Computed values

Crystal; Symmetry; System; Functional; avg. screening shift (Ge 3d5/2) [eV]
Ca15Ge8SiO32; P1; element: Ge; DFT (r2SCAN); 1.36